DFT results

According to DFT-PBEsol, Ni substituting for Co in Ca2CoCuN2 (Pmmm) (1 in 4) has a substitution energy E_sub of -0.28 eV.
At the r2SCAN+SOC level, Nb substituting for Ti in MgTiPt6 (P4/mmm) (1 in 4) shows a substitution energy E_sub of 0.69 eV.
According to WC, Cu at the Mn position (Cu(Mn)) in Hf2MnRh (P4/mmm) (1 in 8) (remark: doubtful: it includes the strain energy of another functional's geometry) has a substitution energy E_sub of 0.57 eV.
According to rVV10, P substituting for Te (site 1 of 2) in Al2Te2BrI (Cm) (1 in 12) has a substitution energy E_sub of 1.23 eV.
At the DFT-r2SCAN level, Au at the Sc position (Au(Sc)) (8-fold site) in Sc5Ge3 (P63/mcm) (1 in 20) shows a substitution energy E_sub of 1.61 eV.
At the PBEsol+D3 level, Pb at the Ga position (Pb(Ga)) in In2Ga2PAs3 (P-4m2) (1 in 8) (remark: doubtful: it includes the strain energy of another functional's geometry) shows a substitution energy E_sub of 1.39 eV.
At the DFT-PBEsol level, K at the Sr position (K(Sr)) in SrP4 (P-1) (1 in 6) shows a substitution energy E_sub of 2.02 eV.
At the PET-OMAD-S (machine-learned potential) level, Ca substituting for Y in LaY2Ir7Cu2 (C2/m) (1 in 6) shows a substitution energy E_sub of 1.17 eV.